Simulation summary

Within DFT-PBE, a neutral Ga monovacancy in tetragonal In2GaAlP4 in P-42m (calculated in a cell of 32 atoms) (remark: doubtful: the moment doesn't fit the electron count, so bands are partly filled on this k-mesh) is found to have a total spin moment per cell of 1.889 μB and a highest spin magnetic moment among all atomic sites of 0.156 μB.